Computed values

HSE06 with spin–orbit coupling predicts that n-type carriers in CdCN3H6I3 (Cc) has a peak τ-scaled power factor σS²/τ at room temperature of 4.4 ×10¹⁰ W/(m K² s), a peak τ-scaled power factor σS²/τ at 600 K of 12 ×10¹⁰ W/(m K² s) and a peak τ-scaled power factor σS²/τ at 900 K of 20 ×10¹⁰ W/(m K² s).
r²SCAN predicts that Sm2SnS5 (Pbam) has a total (electronic + ionic) dielectric constant of 20.6.
r2SCAN+rVV10 predicts that Sr4BiSbO (I4mm) has a maximum phonon frequency of 390 cm-1, a highest zone-centre LO frequency of 333 cm-1, a DOS-weighted average phonon frequency ω_av of 128 cm-1, a Debye temperature from the mean phonon frequency of 246 K, a widest phononic band gap of 20 cm-1 and a zero-point energy of 23.9 meV per atom.
HSE06 with spin–orbit coupling predicts that n-type carriers in BaSr3Ca2Mo2O12 (R3m) has a peak τ-scaled power factor σS²/τ at room temperature of 19 ×10¹⁰ W/(m K² s), a peak τ-scaled power factor σS²/τ at 600 K of 44 ×10¹⁰ W/(m K² s) and a peak τ-scaled power factor σS²/τ at 900 K of 56 ×10¹⁰ W/(m K² s).
r2SCAN+U predicts that BiNiTaO6 (P42nm) (absolute temperature 600 K) has a lattice thermal conductivity of 4.0 W m⁻¹ K⁻¹, a lattice thermal conductivity κ_pure of isotopically pure material of 4.0 W m⁻¹ K⁻¹, a lattice contribution to the thermal conductivity with 100 nm grains of 3.1 W m⁻¹ K⁻¹, a lattice thermal diffusivity (D_lat) of 1.2 mm²/s, a constant-volume volumetric heat capacity ρc_v of 3.22 MJ/(m³ K) and a heat-capacity-weighted anharmonic linewidth (% of frequency) of 4.2.
r²SCAN gives Lu2WO6 (P212121) a k²_max (thickness-shear mode) of 1.6 %, a highest e_31,f under substrate clamping of 0.70 C/m² and a maximum piezoelectric energy-harvesting figure of merit (FOM) of 3.1 GPa.
r²SCAN predicts that CaZn2N2 (P-3m1) (at 300 K) has an upper cut-off frequency enclosing 50% of the integrated spectral thermal conductivity κ(ω) for 100 nm grains of 116 cm-1 and an upper cut-off frequency enclosing 90% of the integrated spectral thermal conductivity κ(ω) for 100 nm grains of 249 cm-1.
r2SCAN with spin–orbit coupling predicts that holes in RhBr3 (C2/m) (remark: The undoped crystal's own electrons and holes change the coefficient by 10 μV/K or more up to 10¹⁸ per cm³ at 900 K, and the second set's often at heavier doping and lower temperature too. Those values hang on the gap, and on giving electrons and holes the same relaxation time. r2SCAN usually makes a gap too narrow. HSE06 gives these bands a gap of 2.49 eV) has a Seebeck coefficient α for a doping density of 1e+18/cm³ at 600 K of 762 uV/K, a Seebeck coefficient α for a doping density of 1e+19/cm³ at 600 K of 564 uV/K, a Seebeck coefficient α for a doping density of 1e+20/cm³ at 600 K of 366 uV/K and a Seebeck coefficient α for a doping density of 1e+21/cm³ at 600 K of 175 uV/K.
r2SCAN+rVV10 predicts that SrGaAs (Pnma) has a first moment of the normalized strontium partial phonon density of states of 114 cm-1, a first moment of the normalized gallium partial phonon density of states of 136 cm-1 and a first moment of the normalized arsenic partial phonon density of states of 141 cm-1.
r2SCAN+U predicts that FeO (iron monoxide) (C2/m) has a rate of change of the top mode's frequency with pressure of 4.0 cm-1/GPa, a −∂ln ν/∂ln V for the topmost phonon mode of 2.07, a minimum mode Grüneisen parameter for frequencies at or above 50 cm-1 of 2.07 and a B of 176 GPa. In experiments on FeO (wüstite, Fm-3m), the bulk modulus is 153 GPa (298 K, isothermal, K' fixed at 4).
r²SCAN gives La7GdO12 (I212121) (absolute temperature 600 K) a cutoff frequency for 50% of the phonon heat transport of 43 cm-1 and a cutoff frequency for 90% of the phonon heat transport of 99 cm-1.
r²SCAN gives ScZn2 (P63/mmc) a 298 K rms displacement ⟨u_c²⟩^(1/2) of scandium atoms of 0.091 Å, a Sc RMS displacement ⊥ c at 298 K of 0.089 Å, a 298 K rms displacement ⟨u_c²⟩^(1/2) of zinc atoms of 0.086 Å and a Zn RMS displacement ⊥ c at 298 K of 0.088 Å.